Calculated properties

Formula & Space group & Case & Method & Remark & Result \\
\hline
tetragonal AgCuGeHgTe$_{4}$ & I$\bar{4}$ & - & LDA & without LO-TO splitting & highest-frequency Γ mode without LO–TO splitting 217 cm-1 \\
hexagonal Al$_{2}$Mn & P6/mmm & - & PBEsol+DMFT & not the ground state & largest long-lived d-shell local moment in the paramagnetic state 2.445 Bohr magnetons; max. instantaneous d moment 2.951 Bohr magnetons \\
orthorhombic Ir$_{3}$Mg & Imm2 & -0.75% isotropic strain within the (001) plane & PBEsol & without LO-TO splitting & highest-frequency Γ mode without LO–TO splitting 357 cm-1 \\
trigonal MgSe$_{2}$Zn & P3m1 & uniaxially strained by -2% along [0001] & HSE06 & - & calculated direct band gap 2.724 eV \\
rhombohedral MgN$_{2}$Zr & R$\bar{3}$m & - & r2SCAN & - & highest zone-center phonon frequency of the computed cell 641.7 cm-1 \\
orthorhombic La$_{2}$PdRu & Amm2 & - & PBEsol & without LO-TO splitting & highest-frequency Γ mode without LO–TO splitting 153 cm-1 \\
monoclinic In$_{2}$SSe & P2/m & - & r²SCAN+rVV10 & doubtful: it includes the strain energy of another functional's geometry & ΔH$_{mix}$ relative to InS (R$\bar{3}$m) and InSe (R$\bar{3}$m) 2.883 meV atom⁻¹ \\
rhombohedral HgMn$_{4}$STe$_{4}$ & R3m & - & HSE12 & not the ground state & atomic volume 31.3 Å^3/atom \\
cubic AgCaMgY & F$\bar{4}$3m & uniaxially strained by +1.2% along [110] & HSE06 & - & density of states N(E) averaged over approximately E$_{F}$ ± 0.2 eV 0.635 states/eV per atom; average electron speed at the Fermi level 5.515 10⁵ m/s; energy relative to the unstrained structure 0.643 meV atom⁻¹; σ$_{uniaxial}$ (tensile > 0) 0.658 GPa \\
cubic Ag$_{3}$Te & Pm$\bar{3}$m & - & LDA & - & density of states N(E) averaged over approximately E$_{F}$ ± 0.2 eV 0.233 states/eV per atom; average electron speed at the Fermi level 10.42 10⁵ m/s \\
rhombohedral GeSbSe$_{3}$ & R$\bar{3}$ & uniaxially strained by +0.5% along [1$\bar{1}$00] & PET-OMat-S+D3(BJ) (machine-learned potential) & - & lowest optical phonon frequency at Γ (imaginary shown as negative) 35.86 cm-1 \\
monoclinic Hf$_{3}$S$_{8}$Sn & P2 & - & TPSS & - & hole eff. mass (directional harmonic avg.) 0.382 m_e \\